First-principles data

interstitial O in amorphous InGaZnO4 of low density (4.75 g/cm³), charge -2, as an oxide ion, with O bonded to Ga at 1.93 Å, Zn at 1.99 Å, Zn at 2.14 Å, In at 2.26 Å
functional: r²SCAN
remark: a learned potential made the glass
harmonic frequency of the defect's highest localized mode with the host clamped: 522 cm^-1
QTAIM charge of that O atom: -1.30 e